DFT results

DFT (r2SCAN) predicts that Rh3AgZn4 (#123) has a shear modulus of 73.3 GPa, a Young's modulus of 192 GPa, a Poisson ratio of 0.31, a density of 10.3 g/cm³, a hydrostatic bulk modulus of 172 GPa and a universal anisotropy index of 0.67.
DFT (r2SCAN) predicts that Ba3Au2Zn2 (Immm) has a shear modulus of 8.8 GPa, a Young's modulus of 23.9 GPa, a Poisson ratio of 0.37, a density of 7.04 g/cm³, a hydrostatic bulk modulus of 29.1 GPa and a universal anisotropy index of 0.36.